Simulation summary

## monoclinic HfO$_2$, tungsten-tin pair (W$_{\mathrm{Hf}}$–Sn$_{\mathrm{Hf}}$), charge -2, spin 1, about C1 symmetry, nucleus: O with 1 W at 1.99 Å, 1 Hf at 2.04 Å and 1 Sn at 2.28 Å, 1.99 Å from the atom with the most spin
r2SCAN on HSE06 geometries results
remark: in a test radical the isotropic part was over 25% off the all-electron value
¹⁷O Fermi contact term: -3.47 MHz
A$_{dip}$(¹⁷O) (A∥ = A$_{iso}$ + 2A_dip): -2.43 MHz

## monoclinic ZrO$_2$ in P2$_1$/c, chromium-for-zirconium substitution, charge 0, spin 1, about C1 symmetry, nucleus: O with 1 Cr at 1.80 Å and 2 Zr at 2.15 to 2.20 Å, 1.8 Å from the atom with the most spin
r2SCAN on HSE06 geometries results
remark: in a test radical the isotropic part was over 25% off the all-electron value
¹⁷O Fermi contact term: 4.15 MHz
A$_{dip}$(¹⁷O) (A∥ = A$_{iso}$ + 2A_dip): -5.99 MHz

## α-Al$_2$O$_3$, silicon-hafnium pair (Si$_{\mathrm{Al}}$–Hf$_{\mathrm{Al}}$), charge -1, spin 1/2, about C3 symmetry, nucleus: O with 4 Al at 1.83 to 1.99 Å, 4.14 Å from the atom with the most spin, mean of 3 alike
HSE06 results
remark: this charge is never the stable one
¹⁷O Fermi contact term: -5.61 MHz
A$_{dip}$(¹⁷O) (A∥ = A$_{iso}$ + 2A_dip): -0.49 MHz
¹⁷O quadrupolar coupling constant C$_Q$: 2.14 MHz
EFG asymmetry (V$_{xx}$ − V$_{yy}$)/V$_{zz}$: 0.89
local spin population from Voronoi analysis: 0.003 electrons
atomic s spin population ρ$_s$ (PAW sphere): 0.001 electrons